Calculated properties

orthorhombic Y2Ga3 in Fdd2
functional: r2SCAN
elastic constant (C11): 136 GPa
elastic constant (C12): 50.1 GPa
elastic constant (C13): 37.9 GPa
elastic constant (C22): 140 GPa
elastic constant (C23): 52.0 GPa
elastic constant (C33): 146 GPa

tetragonal Sr8AgBi5 in I-4
functional: r²SCAN+rVV10 shifted to the HSE06 gap
computed onset above band gap: 0.18 eV
onset of direct absorption at 10 per μm: 1.32 eV
direct absorption at 589 nm: 38 per μm
efficiency of an ideal solar cell 0.5 μm thick by direct absorption: 27.2 %

orthorhombic NaIrIn3 in Cmmm
functional: r2SCAN
volume: 22.5 Å³ per atom

tetragonal Bi2Cu2ScO4Te2 in I4/mmm
functional: r²SCAN+rVV10
states at the Fermi level: 0.16 per eV per atom

monoclinic Sr2Cu2PuS5 in C2/m
functional: r2SCAN
mean Bader basin volume (Sr): 18.7 Å³
mean Bader basin volume (Cu): 13.1 Å³
mean Bader basin volume (Pu): 18.4 Å³
mean Bader basin volume (S): 26.9 Å³

MgMn5Ti(PO4)6 in P1
functional: r²SCAN+U
other spins edge below the valence band top: 0.32 eV
other spins edge above the conduction band bottom: 1.82 eV

La2Co2SnGeC in Cm
functional: r2SCAN
reflectance (450 nm): 44 %
reflectance (550 nm): 45 %
reflectance (633 nm): 48 %
reflectance (650 nm): 48 %

rhombohedral Nb2Be17 in R-3m
functional: r2SCAN
volume: 8.8 Å³ per atom

rhombohedral RbNa2Cu3P2 in R-3m
functional: r2SCAN
energy above hull: 0.0 meV/atom
cohesive energy: 3.09 eV/atom
density: 3.93 g/cm³

monoclinic FrGa(SeO4)2 in C2/m
functional: r2SCAN
nearest neighbours (Se–O): 1.62 Å
nearest neighbours (Ga–O): 1.94 Å
nearest neighbours (Fr–O): 3.18 Å

monoclinic Ca5CuO6 in C2/m
functional: r²SCAN+U
field gradient Vzz (Cu): 20.3 ×10²¹ V/m²
field gradient's asymmetry (Cu): 0.04
quadrupole coupling size (Cu): 108 MHz
highest NQR line (Cu): 53.9 MHz

K2NaCrF6 in Fm-3m
functional: r²SCAN+U
mean Bader basin volume (K): 18.7 Å³
mean Bader basin volume (Na): 7.3 Å³
mean Bader basin volume (Cr): 7.3 Å³
mean Bader basin volume (F): 14.6 Å³